Computed values

When Ag₂TeS₃ (No. 9) is calculated with hybrid DFT (HSE06), the calculated least direct gap is 1.97 eV and the calculated band gap with spin-orbit coupling is 1.94 eV.
We ran G0W0 with the Bethe-Salpeter equation (from r²SCAN) on YBO₃ (No. 62) and found that its calculated optical gap by G0W0 and the Bethe-Salpeter equation is 6.85 eV, its energy of the lowest direct exciton by G0W0 and the Bethe-Salpeter equation is 6.86 eV and its calculated binding energy of the exciton that the optical gap counts is 0.83 eV.
When CuY₂Se (No. 63) is calculated with DFT (r2SCAN), the volume is 23.0 Å³ per atom.
When GaCo₂YC (No. 63) is calculated with DFT (PBEsol), the density is 7.18 g/cm³, the energy above competing phases is -16 meV/atom and the states at Fermi level is 0.59 per eV per atom.